Computed values

With r²SCAN+rVV10, we obtain for the (100) surface plane of H2TeO4 (metatelluric acid) in P2_1/c a surface energy σ of 0.25 J/m2.
Calculations on Al2YLaO6 (201) in Pmc2_1 with r²SCAN yield a surface energy σ of 1.63 J/m2.
Calculations on the (111) surface of Sc2Ru3Ga in Cmmm with r²SCAN yield a surface energy σ of 1.94 J/m2.
Calculations on PbCuSm (10-12) in P6_3mc with r²SCAN yield a surface energy σ of 1.06 J/m2.
Calculations on Al4Ga3SbAs6 (11-3) in C2 with r²SCAN yield a surface energy σ of 0.76 J/m2.
Calculations on CaSrF4 (201) in P4/mmm with r²SCAN yield a surface energy σ of 0.56 J/m2.
Calculations on TiZrSr2N4 (001) in P4/nmm with r²SCAN yield a surface energy σ of 0.79 J/m2.
With r²SCAN, we obtain for SnPtZr (331) in F-43m (remark: may be polar) a surface energy σ of 1.94 J/m2.
With r²SCAN, we obtain for orthorhombic NbCaO3 (010) a surface energy σ of 1.34 J/m2.
Calculations on ZnMg2N2 (121) in Ibam with r²SCAN yield a surface energy σ of 1.20 J/m2.
Calculations on Hg2Au (10-10) in P6_3/mmc with r²SCAN+rVV10 (remark: perhaps lowered by a distortion) yield a surface energy σ of 0.51 J/m2.
With r²SCAN, we obtain for Mo3Al2N6 (11-22) in P6_322 a surface energy σ of 2.83 J/m2.
With r²SCAN+rVV10, we obtain for the (210) surface plane of VO(AsO4) (vanadyl arsenate) in P2_1/c a surface energy σ of 0.78 J/m2.
Calculations on the (211) surface of Be8Ge8P15N in P1 with r²SCAN (remark: may be polar) yield a surface energy σ of 1.16 J/m2.
Calculations on RuTc3O (0001) in P-3m1 with r²SCAN yield a surface energy σ of 0.04 J/m2.
Calculations on Sn4Au4Zr3 (110) in P-43m with r²SCAN yield a surface energy σ of 1.37 J/m2.
With r²SCAN, we obtain for the (001) surface of Hf12O23 in P1 a surface energy σ of 1.10 J/m2.
Calculations on Hf5Si3B (10-12) in P6_3/mcm with r²SCAN yield a surface energy σ of 2.15 J/m2.
With r²SCAN, we obtain for Al2Ca5 (121) in Ibam a surface energy σ of 0.52 J/m2.
With r²SCAN, we obtain for Mn4GeP (100) in Pnma a surface energy σ of 1.57 J/m2.
Calculations on the (10-1) surface of Ta6S in C2/c with r²SCAN yield a surface energy σ of 2.22 J/m2.
With r²SCAN, we obtain for Pd16Hf5ScSi7 (301) in I4mm a surface energy σ of 1.80 J/m2.
With r²SCAN, we obtain for Be7Co4V3Si (110) in Fm-3m a surface energy σ of 2.80 J/m2.
With r²SCAN, we obtain for Hg2Fe3Th (10-12) in P6/mmm a surface energy σ of 0.77 J/m2.